{"compound": "4H-SiC", "space_group": "P63mc", "system": "Ag on Si's site, 4H polytype, hexagonal (h) Si site, neutral, 3 unpaired electrons", "method": "PBEsol", "remark": "from a small supercell, whose images affect the defect strongly", "Ag-C bond length (3 nearest C atoms) [Å]": 2.11, "stretching force constant between silver and each of its 3 nearest carbon atoms [eV/Å²]": 6.9, "distance between Ag and its 4th closest C neighbour [Å]": 2.12, "bond-stretching force constant k between Ag and its 4th closest C atom [eV/Å²]": 6.3}
{"compound": "CH(ads) → C(ads) + H(ads) on Mo(110) covered with 10.7 O atoms nm⁻²", "system": "supercell area of 1.12 nm²", "method": "rev-vdW-DF2", "remark": "this method missed its lab check on clean surfaces' barriers; the layer has a lower arrangement that the search missed; the layer rearranges into a higher form than its reference, and a lower one may exist", "activation energy (Ea) relative to the adsorbed reactant state [eV]": 0.98, "ΔEa,app (covered − clean), with gas-phase reference states [eV]": 0.30}
{"compound": "dissociative ionization of gas-phase SiHCl2 by electron impact to give SiCl2⁺ + H + 2e⁻", "method": "PBE0-D3(BJ)//ωB97X-D3(BJ)", "remark": "not checked against measurements", "thermochemical threshold at 0 K [eV]": 11.52}
{"compound": "proton dissociation step [Ga(H3SiO4)(H2O)5]^2+ <=> [Ga(H3SiO4)(OH)(H2O)4]^+ + H^+ in water", "system": "ligand, in any protonation state: silicate", "method": "PBE0-D3(BJ)/SMD//B3LYP-D4 with no outer waters and a literature proton hydration energy", "remark": "the same calculation in ωB97M-V/SMD missed its lab check; the method's mean absolute error on like measurements is 4.1 log units", "acidity constant pK_a at 25 °C": 0.1}
{"compound": "quartz (silicon dioxide)", "space_group": "P3221", "system": "complex formed by hafnium replacing silicon and a missing oxygen atom, charge +1, spin 1/2, about C1 symmetry, nucleus: O with 2 Si at 1.59 to 1.64 Å, 1.59 Å from the atom with the most spin", "method": "HSE06", "remark": "this charge is never the stable one", "¹⁷O HFC principal value Aii (lowest in magnitude) [MHz]": -42.6, "¹⁷O principal hyperfine coupling constant (middle by magnitude) [MHz]": -43.1, "largest-magnitude principal value of the ¹⁷O hyperfine tensor [MHz]": -72.2, "core-polarization contribution to the ¹⁷O isotropic hyperfine coupling constant [MHz]": 6.96}
{"compound": "a-InGaZnO4 cooled at a rate of 3 × 10¹² K/s", "system": "Ga atom (bonded to 4 O; 3.12 Å from the defect) at an O vacancy holding one H (charge +1; as H on metal; the missing O was bonded to 2 In and 1 Zn; nearest metals Zn at 2.1 Å, In at 2.1 Å, In at 2.1 Å, Ga at 3.0 Å and Zn at 3.5 Å)", "method": "LAK on r²SCAN geometries", "remark": "such values missed their lab check; a learned potential made the glass", "C_Q(⁷¹Ga) [MHz]": -20.9}
{"compound": "wz-GaN with a cation-site Sc concentration of 29.2%", "system": "cell and ions relaxed to zero stress, single Ga34Sc14N48 SQS cell", "method": "r²SCAN", "unit-cell edge length a [Å]": 3.288, "c-axis lattice parameter [Å]": 5.210}
{"compound": "GaN in the flat-layer P6_3/mmc-type hexagonal structure (planarity imposed), 8.33% of cation sites occupied by Sc", "system": "Ga44Sc4N48 SQS supercell, one configuration, coherent with wurtzite (0001) at +2% biaxial strain", "method": "r²SCAN+rVV10", "remark": "not checked against measurements", "unit-cell edge length a [Å]": 3.270, "c-axis lattice parameter [Å]": 4.818}
{"compound": "the reactant complex of the gas-phase oxidative addition RhCl3 + SiH4 → RhH(SiH3)Cl3", "system": "singlet", "method": "PBE0-D3(BJ)//ωB97X-D3(BJ)", "remark": "not checked against measurements; a ground state's spin is unsure", "298 K enthalpy referenced to the isolated reactants [kJ/mol]": -56.9}
{"compound": "bare Rh(111)", "system": "Ru atom (bonded to 7 C, and to 3 Rh of the surface) of intact adsorbed Ru(EtCp)2, coverage 1.01 per nm²", "method": "r²SCAN ΔSCF on r²SCAN+rVV10 geometries", "remark": "its lab check passed, but had no case like this; partly dissociated, with a bond stretched by over 18%; its calibration, in a metal, may not carry over; less sure for a transition metal in a compound", "Ru 3d5/2 BE (vs. EF, one-point calibration to experiment) [eV]": 279.88}
{"compound": "Pca21-phase HfO2 doped with 6.25% Al and 3.12% Ce (cation-site basis) and containing 1.56% compensating O vacancies (O-site basis)", "system": "σ = 0, Hf29Al2CeO63 SQS (one configuration), homogeneous P reversal through P4_2/nmc", "method": "LDA", "remark": "the same calculation in r2SCAN+rVV10 missed its lab check; the tetragonal structure is distorted; real films switch at far lower fields", "intrinsic coercive field from max. dE/dP along the path, forward switching [MV/cm]": 15.5, "backward intrinsic coercive field (maximum-slope estimate from the switching path) [MV/cm]": 11.7}
{"compound": "Cu2O(100) with bridging OH at an areal density of 5.6/nm², standing in for copper's native oxide", "system": "reaction O-H* + WCl5 → O-WCl4* + HCl, surface cell area 1.43 nm²", "method": "r²SCAN+rVV10", "remark": "not checked against measurements", "final-state energy with products adsorbed, relative to reactants at infinite separation [eV]": -2.10, "overall reaction energy, separated reactants to separated products [eV]": -1.71, "gaseous product desorption energy [eV]": 0.39}
{"compound": "SrSnO3 crystallized in a perovskite lattice", "system": "(111) film, +2% epitaxial strain, P21/c structure", "method": "r²SCAN+rVV10", "remark": "not checked against measurements", "average bond length at the Sr sites [Å]": 2.688, "minimum first-shell bond length R_min of Sr [Å]": 2.526, "effective coordination number of Sr": 8.3, "largest deviation of Sr from its ideal lattice site [Å]": 0.19, "average bond length at the Sn sites [Å]": 2.074, "minimum first-shell bond length R_min of Sn [Å]": 2.068}
{"compound": "sublimation 1/3 Al3(OMe)3Cl6(s) → AlCCl2H3O(g)", "system": "molecular crystal in the P21/c structure, primitive cell of 4 formula units", "method": "PBE0-D4//rev-vdW-DF2", "remark": "the same calculation in rev-vdW-DF2 missed its lab check on differences between like compounds", "sublimation energy excluding zero-point and thermal contributions [kJ/mol]": 204.3, "molar sublimation enthalpy Δ_subH_m(298 K) [kJ/mol]": 197.9}
{"compound": "Ga2O3 in the amorphous state", "system": "O atom (bonded to 3 Ga; 2.96 Å from the defect) (the lower in coupling of 2 such) at an O vacancy (charge 0; the missing O was bonded to 3 Ga; nearest metals Ga at 1.3 Å, Ga at 1.7 Å, Ga at 3.0 Å, Ga at 3.2 Å and Ga at 3.3 Å)", "method": "HSE06 on r²SCAN geometries", "remark": "such values missed their lab check; a learned potential made the glass; includes a lasting rearrangement of the glass", "¹⁷O quadrupolar coupling constant C_Q [MHz]": 5.37}
{"compound": "non-crystalline In–Ga–Zn oxide with [In]:[Ga]:[Zn] = 2:1:1", "system": "O atom (neighbours Ga at 1.82 Å (which has 4 O), In at 2.08 Å (5 O), In at 2.23 Å (6 O); 3.39 Å from the defect) at an O vacancy (charge 0; the missing O was bonded to 3 In and 1 Zn; nearest metals Zn at 1.7 Å, In at 1.8 Å, In at 2.2 Å, In at 2.6 Å and Zn at 3.5 Å)", "method": "r²SCAN with a full core hole", "remark": "such values missed their lab check; a learned potential made the glass", "change in oxygen K-edge X-ray absorption onset energy from that of the same atom without the defect [eV]": -0.28, "ΔE_centroid (O K-edge XAS, relative to the same atom without the defect) [eV]": 0.06}
{"compound": "non-crystalline Si3N4 with 4.3 surface NH2 and 4.3 surface NH per square nanometer", "system": "(cyclopentadienyl)tris(dimethylamido)hafnium adsorbed on a full inhibitor layer of 1,2,4-triazole (bound by triazole + NH2* → C2H2N3* + NH3; 3.4 per nm²), less one molecule per cell,, surface cell area 1.16 nm²", "method": "ωB97M-V//r²SCAN+rVV10", "remark": "not checked against measurements; one patch of a glass that a learned potential made; the slab has a lower form", "ΔE_ads for the molecularly adsorbed state (negative = stable) [eV]": -1.31}
{"compound": "loss of one H atom from adsorbed CHC to the surface, forming C2* and H*, on Si-terminated CoSi2(111)", "method": "RPBE//rev-vdW-DF2", "remark": "not checked against measurements", "reaction energy for separately adsorbed reactants and products [eV]": 0.51}
{"compound": "SiIOH_ads → OH_ads + SiI_ads step on the Ru/Si-terminated surface of CsCl-type RuSi(110)", "method": "harmonic transition-state theory on RPBE//rev-vdW-DF2", "remark": "the saddle has no imaginary mode on a rigid slab", "log10 of the forward rate constant in s⁻¹ at 200 °C": 1.7, "log10 of the forward rate constant in s⁻¹ at 300 °C": 3.5, "log10 of the forward rate constant in s⁻¹ at 400 °C": 4.7, "log10 of the reverse rate constant in s⁻¹ at 300 °C, per site at unit coverages": 8.7}
{"compound": "reaction hfac* → CF2C(O)CHC(CF3)O* + F* on Al-terminated θ-CuAl2(001)", "system": "hfac: hexafluoroacetylacetonate", "method": "rev-vdW-DF2", "C-F separation at the saddle point for the dissociating bond [Å]": 1.66, "imaginary frequency of the transition state (magnitude, rigid slab) [cm-1]": 376, "net QTAIM charge on the adsorbate in the transition state [e]": -2.86, "ΔZPE‡ (forward) [eV]": -0.02}
{"compound": "wz-Al0.67Sc0.33N with a cation-site Y concentration of 16.7%", "system": "cell and ions relaxed to zero stress, single Al24Sc16Y8N48 SQS cell", "method": "PBEsol", "remark": "the same calculation in r2SCAN+rVV10 missed its lab check", "in-plane optical dielectric constant (perpendicular to c)": 5.92, "high-frequency relative permittivity ε∞ along c": 6.20}
{"compound": "the reaction Co(tmeda)* → Co(CH3N(CH3)CH2CHN(CH3)CH3)* + H* on Co(0001)", "system": "tmeda: tetramethylethylenediamine", "method": "rev-vdW-DF2", "remark": "this method puts whole depositions too far uphill", "reaction energy for separately adsorbed reactants and products [eV]": 0.38}
{"compound": "electron-induced loss of a singly charged sulfur cation from gas-phase PbS2 leaving neutral PbS and 2 free electrons", "method": "ωB97M-V//ωB97X-D3(BJ)", "remark": "not checked against measurements", "thermochemical threshold at 0 K [eV]": 12.20}
{"compound": "Pca21-phase HfO2 doped with 3.12% La and 3.12% Gd (cation-site basis) and containing 1.56% compensating O vacancies (O-site basis)", "system": "cell and ions relaxed to zero stress, single Hf30LaGdO63 SQS cell, single-domain state, 1 along the long axis, 3 along P measured from the fluorite phase", "method": "PBEsol", "remark": "not checked against measurements", "piezoelectric strain coefficient d33 [pm/V]": -2.5, "piezoelectric strain coefficient d31 [pm/V]": -2.1, "piezoelectric strain coefficient d32 [pm/V]": -2.5, "piezoelectric strain coefficient d15 [pm/V]": -2.5, "piezoelectric strain coefficient d24 [pm/V]": 7.3, "d33,f piezo coefficient of a clamped thin film (c-axis direction) [pm/V]": -3.98}